Simulation summary

RPBE//r2SCAN+rVV10 gives the reaction NH3(g) + CH3* → NH2* + CH4(g) (exchange with a surface group; the molecule's H atom bonds to the surface group's C atom, and the rest of the molecule stays on the surface) at a surface Al atom next to Ga on H-passivated GaN(0001), except at the reaction site (θ(H) = 3/4, H adsorbed on a neighbouring Ga atom, in-plane cell area 1.05 nm²) (remark: not checked against measurements) an adsorption energy before reaction (negative if bound) of -1.18 eV, a reaction energy (from the separated reactants to the separated products) of -0.96 eV, a reaction energy (from the separated reactants to the adsorbed products, before desorption) of -0.77 eV and a desorption energy of the gaseous product of -0.19 eV.
B3LYP-D4/C-PCM with no outer waters gives the TiCl2(OH)3(H2O)²⁻ ion in water solution (spin doublet, distorted octahedral coordination) a highest harmonic wavenumber of 3812 cm-1.
GGA-PBEsol predicts that N diffusion in fcc Ir along the Σ3 (111) symmetric tilt grain boundary with tilt axis [1-10] (remark: the same calculation in r2SCAN missed its lab check) has a migration barrier of the interstitial N (along [1-10]) of 1.90 eV and a migration barrier of the interstitial N (along [11-2]) of 1.90 eV.
r2SCAN molecular dynamics predicts that one impact of a neutral 25 eV Ar atom on α-quartz SiO2(0001) with 9.7 geminal silanols per nm² plus 5.6 HCl per nm² (θ = 0°, impact point 0.1 Å from the uppermost Si atom, impact parameter 1.22 Å to an Cl at +0.6 Å and 0.10 Å to an Si at −1.1 Å relative to the top, T_s = 0 K) (remark: the total energy wasn't well conserved; one trajectory, not a mean) has a greatest recoil energy of any of the slab's Si atoms of 1.73 eV, a greatest recoil energy of any of the slab's O atoms of 4.73 eV, a greatest recoil energy of any of the slab's H atoms of 0.52 eV and a greatest recoil energy of any of the slab's Cl atoms of 9.59 eV.